DFT results

Compound  Space group  Theory  Remark  ω<sub>max</sub>(Γ) [cm⁻¹]
MnTaZr  Imma, orthorhombic  SevenNet-0 (machine-learned potential)  doubtful: it relaxed to a cell whose proportions differ from the given one's by over 8%; without LO-TO splitting  226
AuBiCa  F-43m, cubic  DFT-r2SCAN  without LO-TO splitting  176